DFT results

When the IDB* configuration of the (10-10) inversion domain boundary in cadmium sulfide in P63mc (compressed by 3% perpendicular to the plane, with the work term for that constant stress included, periodic images 28 Å apart) is calculated with r2SCAN (remark: not checked against measurements; a shift away from the gap comes only from the repetition), the calculated decrease in band gap is -0.023 eV, the valence band edge shift with respect to the perfect crystal is -0.001 eV and the conduction band offset relative to the perfect crystal (positive upward) is 0.021 eV.